We ran PBEsol on Ag1 Mg1 Pd1 Sr1 in No. 160 and found that its ΔE$_f$ is -0.41 eV atom⁻¹.

We ran r2SCAN on a neutral B interstitial in MgZrPd in P31m (27-atom cell) and found that its displacement d$_{max}$ of the most displaced host atom is 0.446 Å.

We ran GLLB-SC on chalcopyrite ZnGeP$_2$ in No. 122 and found that its computed bandgap energy is 2.05 eV. In experiments on ZnGeP2 (I-42d), the band gap is 2.2 eV.

When Si substituting for S (site 4 of 5) in ZnS in Cm (1 in 20) is calculated with r²SCAN+D3(BJ)-ATM (remark: doubtful), the computed widest gap in the density of states around E$_F$ is 1.446 eV. As measured, undoped ZnS (phase not stated) has a band gap of 3.8 eV (298 K).

When Ag3 Al1 Zn3(0001) in No. 176 (d$_{slab}$ = 4.4 Å) is calculated with PBEsol (remark: doubtful), the DOS within ~0.2 eV of E$_F$ is 0.558 states/eV per atom.

We ran HISS on ordered In$_{0.5}$Ga$_{0.5}$P$_{0.75}$As$_{0.25}$ in No. 8 and found that its computed bandgap energy is 1.60 eV.

When a V$_\text{Hf}$ (q = 0) center in C1 Hf2 Mg1 in No. 194 (32-atom supercell) is calculated with PBEsol, the DOS within ~0.4 eV of E$_F$ is 0.656 states/eV per atom.

When La1 P1 Pd2 Sb1 in No. 67 is calculated with r2SCAN, the DOS within ~0.4 eV of E$_F$ is 0.360 states/eV per atom.

When the (010) surface of Mg2Cd3STe4 in Cm (4.5 Å film) is calculated with HISS+SOC, the computed minimum direct band gap is 3.369 eV.

We ran r²SCAN+rVV10 on a S$_\text{N}$ center (next to 3 V and 3 W) in Cr1 N4 V2 W1 in No. 187 (1/16 substitution) and found that its DOS within ~0.4 eV of E$_F$ is 0.525 states/eV per atom.

When Sc1 Te1 in No. 194 is calculated with HSE06, the DOS within ~0.4 eV of E$_F$ is 0.482 states/eV per atom.

When V substituting for Cu (site 1 of 3) in Cu2C3S3 in P-1 (1 in 8) is calculated with N12, the DOS within ~0.4 eV of E$_F$ is 0.241 states/eV per atom, the near-E$_F$ spin polarization is 20.60 %, the net magnetic moment of the simulation cell (spin only) is 1.757 Bohr magnetons and the largest on-site spin moment is 1.767 Bohr magnetons.

When the (100) surface of BaAg2SnS2Se2 in C2 (4.1 Å film) is calculated with HSE06, the surface energy γ is 0.25 J m-2.

When Pd13 Si2 in No. 2 is calculated with WC (remark: doubtful: it includes the strain energy of another functional's geometry), the ΔE$_f$ is -0.30 eV atom⁻¹.

We ran r2SCAN on Ga5 Ge1 in No. 65 and found that its DOS within ~0.2 eV of E$_F$ is 0.343 states/eV per atom.

We ran HSE06 on Cu1 Si1 Y1(11$\bar{2}$0) in No. 194 (d$_{slab}$ = 10.2 Å) and found that its WF is 3.85 eV.

When As4 Ga4 S1 Zn1(11$\bar{2}$0) in No. 160 (d$_{slab}$ = 4.0 Å) is calculated with r²SCAN+D3(BJ)-ATM, the surface energy γ is 0.64 J m-2.

We ran r²SCAN+SOC on Rh3 Ru11 in No. 156 and found that its DOS within ~0.4 eV of E$_F$ is 0.920 states/eV per atom.

When a (110) film of Au1 Cu2 Zn1 (approximately 9 Å in thickness, {101}-oriented in the parent tetragonal frame, silver in place of the outermost gold) is calculated with PBEsol, the mean nearest-neighbor separation is 2.565 Å, the thickness between the outermost atoms is 6.802 Å and the distance from a substituent to the closest unsubstituted atom of the slab is 2.690 Å.

We ran GAM on Cu2 V3(001) in No. 139 (d$_{slab}$ = 13.7 Å) (remark: doubtful: it includes the strain energy of another functional's geometry) and found that its surface energy γ is 1.93 J m-2.

We ran HSE06 on S4 Si1 Sn2 in No. 8 and found that its volume is 30.8 A^3/atom.

When a Co$_\text{Fe}$ center in Cu1 Fe1 I4 in No. 5 (1/6 substitution) is calculated with HSE06, the computed widest gap in the density of states around E$_F$ is 1.074 eV, the net magnetic moment of the simulation cell (spin only) is 1 Bohr magnetons and the largest on-site spin moment is 3.814 Bohr magnetons.

We ran SevenNet-0 (machine-learned potential) on Ca4 In2 O1 in No. 141 (remark: doubtful: it relaxed to a cell whose proportions differ from the given one's by over 8%) and found that its G$_{VRH}$ is 19.94 GPa, its E$_{VRH}$ is 51.65 GPa, its elastic constant C$_{11}$ is 75.63 GPa, its elastic constant C$_{12}$ is 39.31 GPa, its elastic constant C$_{13}$ is 27.48 GPa and its elastic constant C$_{33}$ is 50.59 GPa.

We ran r2SCAN on a V$_\text{As}$ (q = 0) center (site 3 of 4) in As2 Be1 in No. 14 (48-atom host supercell, As-rich regime) and found that its E$_f$ is 2.82 eV.